Simulation summary

We ran a mean-field microkinetic model on optB88-vdW//rev-vdW-DF2 (worse than guessing on published processes) on thermal ALD of NiSi on Ni/Si-terminated NiSi(111) from Ni(acac)2, then SiH3Cl (doses: 10 Pa for 2 s then 100 Pa for 10 s, with 5 s purges, acac: acetylacetonate) (remark: this model missed its lab check; growth from the precursor alone may be false; the model has no sink for the precursor's carbon, so any that stays limits growth; some by-products' volatility is assumed; saturation is unsure, as dense layers rebuild the surface; no growth of NiSi, with solid SiO2 favoured; that may be false, as this functional puts deposition too far uphill) and found that its net Ni loading per cycle at T = 100 °C is 0.00 atoms/nm², its net Si loading per cycle at T = 100 °C is 0.00 atoms/nm², its net Ni loading per cycle at T = 400 °C is 0.00 atoms/nm² and its net Si loading per cycle at T = 400 °C is 0.00 atoms/nm². We ran a mean-field microkinetic model on optB88-vdW//rev-vdW-DF2 (worse than guessing on published processes) on thermal ALD of Ni2Si on Ni-terminated δ-Ni2Si(100) (axes b < a < c) from Ni(CH2CHCH2)2, then Si2H6 (doses: 10 Pa for 2 s then 100 Pa for 10 s, with 5 s purges) (remark: this model missed its lab check; growth from the precursor alone may be false; the precursor already loosens a ligand as it lands; the model has no sink for the precursor's carbon, so any that stays limits growth; saturation is unsure, as dense layers rebuild the surface; self-limited growth, off the film's composition, with solid C favoured) and found that its net Ni loading per cycle at T = 100 °C is 2.9 atoms/nm² and its net Si loading per cycle at T = 100 °C is 5.8 atoms/nm². We ran a mean-field microkinetic model on rev-vdW-DF2 (worse than guessing on published processes) on thermal ALD of NiSi2 on Si-terminated NiSi2(111) from Ni(CH2CHCH2)Cp, then SiCl4, then H2 (doses: 10 Pa for 2 s then 100 Pa for 10 s then 100 Pa for 10 s, with 5 s purges) (remark: this model missed its lab check; growth from the precursor alone may be false; the model has no sink for the precursor's carbon, so any that stays limits growth; saturation is unsure, as dense layers rebuild the surface; no growth of NiSi2, with solid C favoured; that may be false, as this functional puts deposition too far uphill; not yet steady) and found that its net Ni loading per cycle at T = 100 °C is 0.011 atoms/nm², its net Si loading per cycle at T = 100 °C is 0.00 atoms/nm², its net Ni loading per cycle at T = 200 °C is 0.026 atoms/nm², its net Si loading per cycle at T = 200 °C is 0.013 atoms/nm², its net Ni loading per cycle at T = 300 °C is 0.11 atoms/nm² and its net Si loading per cycle at T = 300 °C is 0.037 atoms/nm².